Simulation summary

compound & space group & system & method & remark & result \\
\hline
La2IrPd & Fm-3m & - & rev-vdW-DF2 & - & density of states within about 0.2 eV of the Fermi level 0.646 states/eV per atom; mean Fermi velocity 5.368 10⁵ m/s \\
Nb3VTe8 & R-3m & sheet, 1 layer & HSE06+D3(BJ) & not the ground state; doubtful & work function 4.87 eV \\
rhombohedral Mg$_2$Cd$_2$SeTe$_3$ & R3m, No. 160 & vanadium substitutional on Cd (next to 4 Te), 1-in-8 replacement & DFT (PBEsol) & doubtful: the moment doesn't fit the electron count, so bands are partly filled on this k-mesh & computed widest gap near the Fermi level 0.720 eV; computed gap between filled and empty levels 0.000 eV \\
tetragonal Pt$_2$ZnGa$_2$(100) surface & P4/mbm, No. 127 & thickness t = 3.5 Å & r²SCAN+SOC & doubtful: it includes the strain energy of another functional's geometry & surface energy 1.48 J/m2 \\
4Hb-TaSe$_2$ & - & Re$_{\mathrm{Ta}}$ (site 2 of 2), 1-in-12 replacement & HSE06+D3(BJ) & - & substitution energy 0.99 eV \\
orthorhombic LiY & Cmmm, No. 65 & - & HSE03 & - & computed band gap 0.00 eV \\
MgLaRhSi2 & F222 & - & r2SCAN meta-GGA & - & lattice constant a 5.895 Å; lattice constant b 5.898 Å; lattice constant c 10.85 Å; density 5.675 g/cm³; mean distance to the nearest neighbour 2.637 Å; mean distance from Mg to its 4 nearest neighbours 2.566 Å \\
monoclinic GeSi$_5$ & Pm, No. 6 & As$_{\mathrm{Ge}}$, 1-in-8 replacement & r2SCAN meta-GGA & - & lattice constant a 3.862 Å; lattice constant b 6.354 Å; lattice constant c 10.21 Å; mean distance from the doped site to its 4 nearest neighbours 2.442 Å; change in volume per atom -0.087 % \\
trigonal Sb$_2$Te$_3$ & P$\bar{3}$m1, No. 164 & two-dimensional structure, 1 layer thick & optB88-vdW & - & cleavage energy 0.34 J/m2 \\
Ca2MnBr6 & - & neutral Mn-on-Ca antisite in a sheet, 27-atom cell & MS1 & - & ionization potential 6.68 eV \\
hexagonal Co$_3$Si & P6$_3$/mmc, No. 194 & Ni$_{\mathrm{Co}}$, 1-in-18 replacement & HISS & - & density of states within about 0.4 eV of the Fermi level 0.359 states/eV per atom \\
HfZr2Zn3 & P4/mmm & - & DFT (PBEsol) & - & density of states within about 0.2 eV of the Fermi level 0.243 states/eV per atom \\
orthorhombic SrRh$_2$Ga$_2$(010) surface & Fddd, No. 70 & thickness t = 5.2 Å & vdW-DF-cx & - & work function 3.56 eV \\
Cu2ZnSnS4 & I-42m & Cr substituting for Cu, 1 in 8 & PBEsol+DMFT & - & largest lasting moment of a d shell in the paramagnet 4.656 μB; largest instantaneous moment of a d shell 4.694 μB \\
Na2AcYSe4 & P2/m & neutral Ac vacancy, 32-atom cell & r2SCAN meta-GGA & - & mean outward shift of the defect site's first shell of neighbours -0.067 Å; largest shift of a host atom 0.206 Å \\
tetragonal Ba$_2$SrGa(110) surface & P4/mmm, No. 123 & thickness t = 14.5 Å & HSE06 hybrid DFT & - & density of states within about 0.2 eV of the Fermi level 0.657 states/eV per atom \\
tetragonal CdIn$_2$O$_4$ & I4$_1$/amd, No. 141 & Ag$_{\mathrm{In}}$, 1-in-8 replacement & r2SCAN meta-GGA & - & net spin moment of the cell 1.999 μB; largest spin moment on one atom 0.705 μB \\
orthorhombic Zr$_3$Pt$_2$NiGe$_3$ & Imm2, No. 44 & - & r2SCAN meta-GGA & - & formation energy -1.02 eV/atom \\
B11 TiAu & P4/nmm & Zr substituting for Au, 25% Zr & HSE06 hybrid DFT & - & density of states within about 0.4 eV of the Fermi level 0.786 states/eV per atom \\
monoclinic Tl$_2$PbHfS$_4$ & C2/c, No. 15 & neutral Pb$_{\mathrm{Tl}}$, simulation box of 32 atoms & r2SCAN meta-GGA & - & mean outward shift of the defect site's first shell of neighbours -0.040 Å; largest shift of a host atom 0.142 Å \\
TaRu$_3$Ge$_2$ & - & (101) surface slab, about 11 Å thick, orientation given in the ordered crystal's axes, with nickel in place of the outermost ruthenium & DFT (PBEsol) & - & mean distance to the nearest neighbour 2.519 Å; height between the outermost atoms 10.63 Å; distance from a replaced site to the nearest atom of the rest of the film 2.386 Å \\
Ba4Ag2O & P21/m & (100) surface, 14.6 Å film & BEEF-vdW & doubtful: it includes the strain energy of another functional's geometry & surface energy 0.48 J/m2 \\
La3IrPt2 & C2/m & (100) surface, 20.6 Å film & HSE06 hybrid DFT & - & density of states within about 0.2 eV of the Fermi level 0.498 states/eV per atom \\
tetragonal ordered Ta$_{0.375}$Nb$_{0.625}$ & P4/mmm, No. 123 & neutral v$_{\mathrm{Nb}}$ (site 2 of 3), 32-site supercell, μ_Nb at the Nb-rich limit & MACE-MPA-0 (machine-learned potential) & - & formation energy 2.70 eV \\
tetragonal Na$_2$CdSnS$_4$ & I$\bar{4}$, No. 82 & - & DFT (PBEsol) & - & formation energy -0.79 eV/atom \\
tetragonal NaCuC$_2$(110) surface & P4/mmm, No. 123 & thickness t = 10.5 Å & HLE17 & - & ionization potential 6.34 eV \\
Zr6C3O2 & C2/m & neutral Zr vacancy (site 2 of 2), 33-atom cell, from the pure elements & HSE06 hybrid DFT & doubtful: it includes the strain energy of another functional's geometry & formation energy 4.14 eV \\
trigonal ordered Si$_{0.5}$Ge$_{0.125}$Sn$_{0.375}$ & P3m1, No. 156 & neutral v$_{\mathrm{Si}}$ (site 3 of 4), simulation box of 32 atoms & DFT (PBEsol) & - & density of states within about 0.4 eV of the Fermi level 0.163 states/eV per atom \\
rhombohedral Ba$_3$LaY$_3$O$_9$ & R3, No. 146 & - & r2SCAN meta-GGA & doubtful: the cell and its end members may not have kept one structure & energy of mixing from Ba3Y4O9 and Ba3La4O9 in the R3 structure 3.798 meV/atom \\
YAlN2 & Pna21 & - & PET-OMat-S (machine-learned potential) & - & volume 13.9 Å³/atom \\
rhombohedral Sc$_3$GaAlN$_5$ & R3m, No. 160 & C$_{\mathrm{N}}$ (site 4 of 5), 1-in-20 replacement & DFT (PBEsol) & - & substitution energy 3.77 eV \\
La9AlSn2 & P4/mmm & - & DFT (PBEsol) & - & density of states within about 0.4 eV of the Fermi level 1.175 states/eV per atom \\